{"compound": "Ta3C2", "space_group": "R-3m", "system": "(11-20) face, film 9.4 angstroms in thickness", "method": "DFT-PBEsol", "surface energy [J/m²]": 3.77}
{"compound": "IrSiTe", "space_group": "P21/c", "system": "(010) face, film 12.5 angstroms in thickness", "method": "WC", "remark": "doubtful: it includes the strain energy of another functional's geometry", "surface energy [J/m²]": 1.60}